CaMg14ZnO16 (Pmmm) / r²SCAN / calculated E_gap 4.27 eV
Ra2HfSe2S2 (I4/mmm) / r2SCAN+rVV10 shifted to the HSE06 gap / calculated absorption onset energy minus bandgap 0.92 eV / E_onset (direct absorption, α = 10/μm) 2.70 eV / α at 589 nm (direct transitions only) 0.56 per μm / ideal solar cell efficiency for a 0.5 μm thick absorber with direct absorption only 16.0 %
CoFe3V2(PO4)6 (P1) / r2SCAN+U shifted to the HSE06 gap / principal index of refraction at λ = 589 nm with vibration direction 17° from c 1.88 / n(589 nm) at 42° from the b axis 1.90 / n(589 nm) at 25° from the a axis 1.94
CaLa2YAs4 (P2/m) / r2SCAN+rVV10 / DOS at the Fermi level 0.61 per eV per atom
cubic Al28Ta (I-43m) / r²SCAN / Ta 5d projected DOS at the Fermi level (states/eV per Ta atom) 1.37 / Al 3p projected DOS at the Fermi level (states/eV per Al atom) 0.28
monoclinic PS2 (P21) / r2SCAN+rVV10 shifted to the HSE06 gap / long-wavelength refractive index 2.57 / ε_inf 6.62 / refractive index at a wavelength of 589 nm 2.78 / birefringence Δn at long wavelengths 0.105 / Δn at 589 nm 0.120 / E_onset (direct absorption, α = 1/μm) 2.46 eV
monoclinic ZrThSr2N4 (P2/m) / r²SCAN / electron effective mass m* 0.36 m_0
HfTa2B6 (P6/mmm) / r²SCAN (remark: metallic, and in good metals electrons carry most of the heat) / carrier thermal conductivity LσT at 300 K calculated with PBEsol 98 W/(m K) / K/μ 1.32 / vl 7.06 km/s / S-wave velocity VS 4.33 km/s / average sound velocity 4.78 km/s / Debye temperature 676 K / minimum lattice thermal conductivity κ_min 2.0 W/(m K)
Ca3P2S8 (P-3m1) / r²SCAN / P 3p orbital occupancy per atom 2.8 / S 3p orbital occupancy per atom 4.8 / band center ε_3p − E_VBM of occupied S states -2.66 eV
K4PdO4 (I4/m) / r²SCAN / 400–700 nm absorption cross section per volume of a sphere in water in the small-particle limit 7.9 μm²/μm³ / 700–1350 nm absorption cross section per volume of a sphere in water in the small-particle limit 8.4 μm²/μm³
tetragonal CuRh4La2Sb3 (P-4m2) / r²SCAN / principal EFG component Vzz at the La site 2.48 ×10²¹ V/m² / asymmetry parameter of the electric field gradient at La 0.85 / La quadrupolar coupling constant CQ (absolute value) 12.4 MHz / highest nuclear quadrupole resonance frequency of lanthanum 2.44 MHz / principal EFG component Vzz at the Cu site 1.19 ×10²¹ V/m² / asymmetry parameter of the electric field gradient at Cu 0.00
orthorhombic Zn5Mg12Ca (Immm) / r²SCAN / unscreened Drude ħω_p 4.99 eV / unscreened plasma energy (minimum over polarisation directions) 4.89 eV / energy of the lowest-lying plasmon 11.10 eV / plasmonic figure of merit −ε′/ε″ at 633 nm 1.5 / solar energy absorption of an opaque layer 18 % / daylight transmittance of a 10 nm film 21 %
tetragonal RhFr3F7 (P4/mbm) / r²SCAN / total magnetic moment per atom 0.09 μB/atom
monoclinic C6H11NO4 (C2) / r2SCAN+rVV10 / electron effective mass me* along the b direction 3.0 m_0 / me* at 24° from the (100) plane normal 3.1 m_0 / conduction-band effective mass at 5° from [10−1] 6.4 m_0
trigonal CrLiCs2I6 (P-3m1) / HSE / calculated direct gap Eg^dir 2.04 eV / calculated band gap including spin-orbit coupling 1.86 eV
cubic RbClO4 (F-43m) / r²SCAN / E_hull 53 meV/atom / cohesive energy Ec 2.94 eV atom⁻¹ / density ρ 2.78 g cm⁻³ [experimental value: RbClO4 (orthorhombic, Pnma): density = 3.014 g/cm³ (single crystal)]
monoclinic C6H8Cl2N2Pt (P2/c) / r2SCAN+rVV10 shifted to the HSE06 gap / E_onset (direct absorption, α = 1/μm) 3.58 eV / calculated absorption onset energy minus bandgap 0.65 eV / E_onset (direct absorption, α = 10/μm) 4.97 eV / α at 589 nm (direct transitions only) 0.00 per μm / ideal solar cell efficiency for a 0.5 μm thick absorber with direct absorption only 1.0 %
orthorhombic GeIrO4 (Cmmm) / r²SCAN / K/μ 2.31 / vl 6.83 km/s / S-wave velocity VS 3.58 km/s / average sound velocity 4.01 km/s / Debye temperature 552 K / minimum lattice thermal conductivity κ_min 1.7 W/(m K)
ScAl2CON (R-3m) / r²SCAN / average Bader charge of Sc 1.95 e / average Bader charge of Al 2.44 e / average Bader charge of C -2.82 e / average Bader charge of O -1.51 e / average Bader charge of N -2.50 e
tetragonal Zn8AuPt3 (I4/mmm) / r²SCAN / average atomic basin volume of platinum from Bader analysis 23.9 Å³ / average atomic basin volume of gold from Bader analysis 24.6 Å³ / average atomic basin volume of zinc from Bader analysis 14.1 Å³
monoclinic ZnBi2F8 (C2/m) / r²SCAN / electron effective mass m* 1.30 m_0
Sc2Ni3Zn4 (Fmmm) / r²SCAN / principal EFG component Vzz at the Sc site 0.99 ×10²¹ V/m² / asymmetry parameter of the electric field gradient at Sc 0.16 / Sc quadrupolar coupling constant CQ (absolute value) 5.28 MHz / highest nuclear quadrupole resonance frequency of scandium 1.13 MHz / principal EFG component Vzz at the Zn site 3.51 ×10²¹ V/m² / asymmetry parameter of the electric field gradient at Zn 0.91
orthorhombic InPd5Sc2 (Pbam) / r²SCAN / Sc 3d projected DOS at the Fermi level (states/eV per Sc atom) 0.51 / Pd 4d projected DOS at the Fermi level (states/eV per Pd atom) 0.34 / In 5s projected DOS at the Fermi level (states/eV per In atom) 0.18 / In 5p projected DOS at the Fermi level (states/eV per In atom) 0.75
monoclinic InZnAg6Sr2 (C2/m) / r²SCAN / volume per atom 24.6 Å^3/atom